Calculated properties

PBEsol on HSE06+D3(BJ) geometries gives Cl on S's site with added H (charge +2; 0.6 Å into the monolayer MoS2 from the interface; nearest its centre are Cl at 1.5 Å, H at 1.5 Å and O at 1.9 Å) in a stack of amorphous HfO2 on monolayer MoS2 (remark: atoms' shifts narrowly missed their lab check; one small model of the interface) an initial-state contribution to the defect-induced S 2p binding-energy shift ΔE_B of an individual atom 4.2 Å from the defect center (algebraically lower of 2 distinct shifts at that distance) of 0.39 eV, a defect-induced initial-state S 2p binding-energy shift for one atom 4.2 Å from the defect center (higher-valued of 2 site types at that distance) of 0.53 eV, an initial-state O 1s BE with the defect minus that without it, for one atom 4.3 Å from the defect center of 0.21 eV, an initial-state O 1s BE with the defect minus that without it, for one atom 4.4 Å from the defect center of 0.33 eV and an initial-state S 2p BE with the defect minus that without it, for one atom 4.5 Å from the defect center of 0.37 eV.